cubic Sr2BiFeO6 (No. 225); r2SCAN with spin–orbit coupling; magnetic anisotropy ΔE -1.0 meV per magnetic atom
VMn3Rh4 (Pmmm); r2SCAN with spin–orbit coupling; magnetic anisotropy ΔE 0.17 meV per magnetic atom
Hf2VMn3 (R-3m); r2SCAN with spin–orbit coupling; magnetic anisotropy ΔE 1.0 meV per magnetic atom
rhombohedral HfNb2Co9 (No. 166); r2SCAN with spin–orbit coupling; magnetic anisotropy ΔE 0.28 meV per magnetic atom
hexagonal Sc2Co3Pt (No. 194); r2SCAN with spin–orbit coupling; magnetic anisotropy ΔE 0.39 meV per magnetic atom
MnC2O4·2H2O (C2/c); r2SCAN with spin–orbit coupling; magnetic anisotropy ΔE 0.017 meV per magnetic atom
orthorhombic V2CrCo3 (No. 65); r2SCAN with spin–orbit coupling; magnetic anisotropy ΔE 0.058 meV per magnetic atom
CoPd3 (R-3m); r2SCAN with spin–orbit coupling; magnetic anisotropy ΔE 1.0 meV per magnetic atom